First-principles data

formula, space group, functional, result
Ca2GaIrO6, P21/c, DFT (r2SCAN), formation enthalpy -2.16 eV/atom
Al4SnSb2Te, I-42m, Boltzmann equation in r²SCAN+rVV10, "fractional contribution of intermode tunnelling to κph at T = 300 K from the phonon Boltzmann equation in r2SCAN 0.52 %; ratio of largest to smallest principal lattice thermal conductivity at 300 K from the phonon Boltzmann equation at the r²SCAN level 1.14; minimum over directions of the lattice thermal conductivity κl at 300 K from r2SCAN Boltzmann transport 24.74 W/mK; mean phonon Γ/ω (r2SCAN+vdW, 300 K) 0.4 %; r2SCAN BTE lattice thermal conductivity at 300 K, averaged over x, y and z 27.04 W/mK"